DFT results

At the derived from HSE06, and from the study of doping limits (r2SCAN, against HSE06's band edges) level, Cd2TeO5 (C2/c) shows a separation of the n-type and p-type Fermi-level pinning energies of 1.40 eV. At the derived from HSE06, and from the study of doping limits (r2SCAN, against HSE06's band edges) level, IrPS (P2₁3) shows a separation of the n-type and p-type Fermi-level pinning energies of 2.52 eV. At the derived from HSE06, and from the study of doping limits (r2SCAN, against HSE06's band edges) level, Zn₃In₂Se₆ (R3) shows a separation of the n-type and p-type Fermi-level pinning energies of 0.93 eV. At the derived from HSE06, and from the study of doping limits (r2SCAN, against HSE06's band edges) level, chalcopyrite magnesium silicon arsenide shows a separation of the n-type and p-type Fermi-level pinning energies of 1.71 eV.